DFT results

Q: What does LDA + Landauer transport give for the (22-43) twin boundary in WC-type TaN (remark: the same calculation in r2SCAN missed its lab check on pure metals' clean boundaries; sensitive to the cell, as the crystal has few channels; its magnetic state is unsure)?
A: The AR is 67.5 fΩ m².